Simulation summary

- w-AlN, pair made of Y at the Al position and C at the N position (Y_Al–C_N), charge 0, spin 1/2, about C3v symmetry, nucleus: N with 4 Al at 1.88 to 1.90 Å, 2.88 Å from the atom with the most spin, mean of 3 alike: r²SCAN on HSE06 geometries e²Qq/h (¹⁴N) 0.15 MHz, local spin population from Voronoi analysis 0.048 electrons
- c-BN, B on the N site (B_N), charge -1, spin 1/2, about C3v symmetry, nucleus: N with 4 B at 1.55 to 1.57 Å, 2.64 Å from the atom with the most spin, mean of 3 alike: r²SCAN on HSE06 geometries e²Qq/h (¹⁴N) 0.28 MHz, local spin population from Voronoi analysis 0.026 electrons
- beta-Si3N4, pair made of P at the Si position and Hf at the Si position (P_Si–Hf_Si), charge 0, spin 1/2, about C1 symmetry, nucleus: N with 3 Si at 1.73 to 1.76 Å, 3.17 Å from the atom with the most spin: r²SCAN on HSE06 geometries (remark: this charge is never the stable one) e²Qq/h (¹⁴N) -1.99 MHz, local spin population from Voronoi analysis 0.073 electrons
- α-GaN, pair made of Mn at the Ga position and Mg at the Ga position (Mn_Ga–Mg_Ga), charge +1, spin 1, about Cs symmetry, nucleus: N with 1 Mn at 1.76 Å, 2 Ga at 2.02 Å and 1 Mg at 2.14 Å, 1.76 Å from the atom with the most spin: PBEsol on HSE06 geometries (remark: the sign means little, as η is near 1) e²Qq/h (¹⁴N) 0.93 MHz
- A-type La2O3, pair made of N at the O position and N at the O position (N_O–N_O), charge +1, spin 1/2, on the O site with 6 La at a mean 2.73 Å and the O site with 4 La at a mean 2.39 Å, about Cs symmetry, nucleus: N with 1 N at 1.36 Å and 3 La at 2.34 to 2.50 Å, part of the defect, 1.36 Å from the atom with the most spin: r²SCAN on HSE06 geometries (remark: this charge is never the stable one) e²Qq/h (¹⁴N) -4.01 MHz, local spin population from Voronoi analysis 0.382 electrons
- orthorhombic Hf1 O2 [Pca21, #29], pair made of N at the O position and Al at the Hf position (N_O–Al_Hf), charge -1, spin 1/2, on the O site with 3 Hf at a mean 2.10 Å, about C1 symmetry, nucleus: N with 1 Al at 1.97 Å and 2 Hf at 2.22 to 2.23 Å, part of the defect and with the most spin: r²SCAN on HSE06 geometries (remark: the electron may be partly the host's own) e²Qq/h (¹⁴N) 5.64 MHz, local spin population from Voronoi analysis 0.854 electrons
- Si2N2O [Cmc21], N on O's site next to O on N's site, charge -1, spin 1/2, about C1 symmetry, nucleus: N with 3 Si at 1.72 to 1.75 Å, 1.75 Å from the atom with the most spin, the higher in isotropic coupling's size of 2 such: r²SCAN on HSE06 geometries (remark: this charge is never the stable one) e²Qq/h (¹⁴N) -2.06 MHz, local spin population from Voronoi analysis 0.063 electrons